{"formula": "Zr2Se(110)", "sg": "Pnnm, No. 58", "case": "Zr2Se-terminated, with Zr beneath", "xc": "r2SCAN", "work function [eV]": 3.75}
{"formula": "Ca8Al3", "sg": "P-1", "case": "(1-10) surface, ending in Ca over Ca2Al2", "xc": "r2SCAN", "work function [eV]": 3.03}
{"formula": "6-MnP4(010)", "case": "terminated by half a plane of P, with P beneath", "xc": "r2SCAN", "work function [eV]": 4.94}
{"formula": "Hf2TiIr2In3", "sg": "Amm2", "case": "(031) surface, ending in Ir over Ir and Hf", "xc": "r2SCAN", "work function [eV]": 4.71}
{"formula": "ErCuGe(0001)", "sg": "P6_3mc, No. 186", "case": "terminated by half a plane of Er, with Ge beneath", "xc": "r2SCAN", "work function [eV]": 2.35}
{"formula": "Ba2Ru3O9(110)", "sg": "I23, No. 197", "case": "O-terminated, with O and BaRuO4 beneath", "xc": "r2SCAN", "work function [eV]": 5.04}
{"formula": "PuRh2Si2(103)", "sg": "I4/mmm, No. 139", "case": "Rh-terminated, with Si beneath", "xc": "r2SCAN", "work function [eV]": 3.82}
{"formula": "Ho2Al", "sg": "Pnma", "case": "(101) surface, ending in Ho over Al and 2 Ho", "xc": "r2SCAN", "work function [eV]": 3.39}
{"formula": "cubic LaTiO3(310)", "sg": "Pm-3m, No. 221", "case": "terminated by 2 O, with LaTiO beneath", "xc": "r2SCAN", "work function [eV]": 2.26}
{"formula": "CaLaZn3(010)", "sg": "Cmcm, No. 63", "case": "Ca-terminated, with Zn beneath", "xc": "r2SCAN", "work function [eV]": 2.84}
{"formula": "ScMnRh2", "sg": "P4/mmm", "case": "(111) surface, ending in ScMnRh2 over ScMnRh2", "xc": "r2SCAN", "work function [eV]": 4.07}
{"formula": "CaMg4Ag(100)", "sg": "Pmma, No. 51", "case": "Mg-terminated, with Mg and Mg beneath", "xc": "r2SCAN", "work function [eV]": 3.58}